SiOCH-like methylated a-SiO2 (2.8 Si-CH3/nm², 1.4 OH/nm²) after MoF6 has reacted with surface O-H to give surface O-MoF5 and release HF, H2 adsorbed, 1.45 nm² cell by transition-state theory on ωB97M-V//r2SCAN+rVV10 (remark: not checked against measurements; one patch of a glass that a learned potential made; the slab may have a lower form) -> activation energy of non-dissociative desorption at 250 °C (Arrhenius) 0.01 eV, lg(k_des/s⁻¹), molecular desorption, T = 150 °C 12.2, lg(k_des/s⁻¹), molecular desorption, T = 250 °C 12.2, lg(k_des/s⁻¹), molecular desorption, T = 350 °C 12.2, lg(k_des/s⁻¹), molecular desorption, T = 450 °C 12.2